HgSnPo (P4/nmm) / r2SCAN+rVV10 / main component V_zz of the EFG tensor at Hg: 7.27 ×10²¹ V/m² / Hg quadrupolar asymmetry parameter η_Q: 0.00 / absolute value of eQV_zz/h at the mercury nucleus: 68.0 MHz / highest Hg NQR frequency: 34.0 MHz